formula	symmetry	method	calculated Eg [eV]	experiment
GeSiCSn	P4̄m2, No. 115	PBE	0.00	-
14H-silicon carbide	-	LDA	2.01	SiC (6H, P63mc): band gap 3.02 eV